{"compound": "Mg6SiO8", "space_group": "No. 225", "method": "r2SCAN meta-GGA", "highest polar longitudinal frequency [cm-1]": 806}
{"compound": "C4H8Br2CdN8", "space_group": "P21/c", "method": "r2SCAN and r2SCAN+rVV10", "highest polar longitudinal frequency [cm-1]": 3616}
{"compound": "Cr3NaO8", "space_group": "No. 12", "method": "r2SCAN+U and HSE06", "highest polar longitudinal frequency [cm-1]": 1066}
{"compound": "MgCdZn2Se4", "space_group": "I-42m", "method": "r2SCAN and r2SCAN+rVV10", "highest polar longitudinal frequency [cm-1]": 329}
{"compound": "KGdTe2", "space_group": "R-3m", "method": "r2SCAN+rVV10 and PBEsol", "highest polar longitudinal frequency [cm-1]": 167}
{"compound": "PtSi3P2", "space_group": "No. 1", "method": "r2SCAN meta-GGA", "highest polar longitudinal frequency [cm-1]": 525}
{"compound": "MnMg5Se6", "space_group": "No. 12", "method": "r2SCAN and PBEsol+U", "highest polar longitudinal frequency [cm-1]": 320}
{"compound": "Al2GaSb3", "space_group": "No. 9", "method": "r2SCAN and r2SCAN+rVV10", "highest polar longitudinal frequency [cm-1]": 329}
{"compound": "Y2CF2", "space_group": "No. 164", "method": "r2SCAN meta-GGA", "highest polar longitudinal frequency [cm-1]": 589}
{"compound": "CaSr2S3", "space_group": "No. 71", "method": "r2SCAN and r2SCAN+rVV10", "highest polar longitudinal frequency [cm-1]": 317}
{"compound": "PtCaBaO3", "space_group": "No. 12", "method": "r2SCAN meta-GGA", "highest polar longitudinal frequency [cm-1]": 730}
{"compound": "αII-VO5P", "method": "r2SCAN and r2SCAN+rVV10", "highest polar longitudinal frequency [cm-1]": 1174}
{"compound": "C12H20", "space_group": "No. 2", "method": "r2SCAN and r2SCAN+rVV10", "highest polar longitudinal frequency [cm-1]": 3114}
{"compound": "SnGa2SrO6", "space_group": "No. 148", "method": "r2SCAN meta-GGA", "highest polar longitudinal frequency [cm-1]": 649}
{"compound": "NbFeMn2O6", "space_group": "No. 146", "method": "r2SCAN+U and HSE06", "highest polar longitudinal frequency [cm-1]": 771}
{"compound": "BaAsO3", "space_group": "P1", "method": "r2SCAN meta-GGA", "highest polar longitudinal frequency [cm-1]": 894}
{"compound": "Ga2Na2GeSe6", "space_group": "No. 43", "method": "r2SCAN and r2SCAN+rVV10", "highest polar longitudinal frequency [cm-1]": 304}
{"compound": "AgCs2F4", "space_group": "No. 64", "method": "r2SCAN and HSE06", "highest polar longitudinal frequency [cm-1]": 440}
{"compound": "Nd2SiO4Se", "space_group": "No. 57", "method": "r2SCAN meta-GGA", "highest polar longitudinal frequency [cm-1]": 978}
{"compound": "TiDyO3Cl", "space_group": "No. 12", "method": "r2SCAN meta-GGA", "highest polar longitudinal frequency [cm-1]": 815}
{"compound": "VInCa2O6", "space_group": "No. 14", "method": "r2SCAN meta-GGA", "highest polar longitudinal frequency [cm-1]": 729}
{"compound": "Zr3Ba4S10", "space_group": "No. 139", "method": "r2SCAN and r2SCAN+rVV10", "highest polar longitudinal frequency [cm-1]": 432}
{"compound": "Bi4Ge3O12", "space_group": "I-43d", "method": "r2SCAN meta-GGA", "highest polar longitudinal frequency [cm-1]": 812}
{"compound": "SrI2", "space_group": "No. 62", "method": "r2SCAN and r2SCAN+rVV10", "highest polar longitudinal frequency [cm-1]": 153}